First-principles data

Cu2ZnSnSe4 (CZTSe) in No. 121
functional: DFT-HSE06
remark: doubtful
computed widest gap near the Fermi level: 0.715 eV
observed: Cu2ZnSnSe4 (I-4): band gap 1.05 eV (single crystal, electrolyte electroreflectance)

Mg2Zn6S7Se in No. 6, substitutional P impurity at the S site (PS) (site 1 of 7), 1 out of 14
functional: DFT-r2SCAN
lattice constant a: 6.674 Å
lattice constant b: 3.880 Å
lattice constant c: 12.82 Å
mean distance from the doped site to its 4 nearest neighbours: 2.381 Å
change in volume per atom: 0.183 %

Pd4Cu in No. 69
functional: DFT-r2SCAN
elastic Debye temperature: 274.4 K

Mn3Zn2Ga2 in C2/m, neutral He interstitial, 28-atom cell, from the pure elements
functional: DFT-r2SCAN
remark: doubtful: it includes the strain energy of another functional's geometry
defect formation energy: 4.07 eV

VFePt2(100) slab in No. 59, 6.4 Å thin film
functional: PBEsol+DMFT
largest lasting moment of a d shell in the paramagnet: 2.438 μB
largest instantaneous moment of a d shell: 2.705 μB

LaH2Cl in No. 166
functional: r2SCAN+D4
computed band gap: 2.63 eV

HfZr6C2N5 in No. 44, substitutional B impurity at the C site (BC) (next to 2 Hf and 4 Zr), 1 out of 4
functional: r2SCAN+D3(BJ)
density of states within about 0.4 eV of the Fermi level: 0.260 states/eV per atom

layered lithium chromium oxide
functional: DFT-r2SCAN
remark: not the ground state
lattice constant a: 2.922 Å
lattice constant c: 14.26 Å
observed: a = 2.905, c = 14.44 Å (CsCl2I type)